Computed values

- β-Si<sub>3</sub>N<sub>4</sub>(0001) covered with OH (6.0 nm⁻²) and NH (6.0 nm⁻²), band of the N-H stretch of hydrogen-bonded NH bonded to two Si (one mode per cell) at the reacting site before the step O-H* + SiMe3(NMe2) → O-SiMe3* + HNMe2, supercell cross-section 1.5 nm²: DFT-PBEsol (remark: not checked against measurements) infrared intensity (per cell, field normal to the surface) 6.7 km/mol
- a Si vacancy near the interface of SiO2 on 4H-SiC(1-100), 5.5 Å into the 4H-SiC from interface 1, at a site bonded to 4 C: TASK (remark: one site in one model; the defect moves or rebonds away from this site; the same calculation in HSE06 missed its lab check) transition level above valence band of 4H-SiC (+2/+1) 1.00 eV, transition level above valence band of 4H-SiC (+1/0) 1.90 eV, transition level above valence band of 4H-SiC (0/-1) 1.00 eV
- amorphous indium gallium zinc oxide with an atomic ratio of In:Ga:Zn = 3:2:1, O atom (bonded to 1 In and 2 Ga; 2.83 Å from the defect) at an O vacancy (charge 0; the missing O was bonded to 2 In and 2 Ga; nearest metals Ga at 1.7 Å, Ga at 1.8 Å, In at 2.0 Å, In at 2.4 Å and In at 3.5 Å): DFT-r2SCAN (remark: not checked against measurements; a learned potential made the glass; includes a lasting rearrangement of the glass; with the core hole its sign may differ) initial-state O 1s binding-energy shift (relative to its element's mean in the defect-free film) 0.50 eV, initial-state O 1s binding-energy shift (relative to the same atom without the defect) 0.24 eV
- reaction H<sub>2</sub>O<sub>2</sub> + Si(OH)<sub>3</sub>(Si(SiH<sub>3</sub>)<sub>3</sub>) → H<sub>2</sub>O + Si(OH)<sub>3</sub>(OSi(SiH<sub>3</sub>)<sub>3</sub>) in water, solutes in molecular (undissociated) form, 1 M in pure water, implicit solvation only: r2SCAN-D4/SMD//B3LYP-D4 (remark: checked against only a few measurements) Gibbs energy of reaction at 25 °C -496.7 kJ/mol